Crystal	Space group	Theory	Bulk modulus K [GPa]
LiYHfZr intermetallic	P3m1	PET-OMat-S (machine-learned potential)	41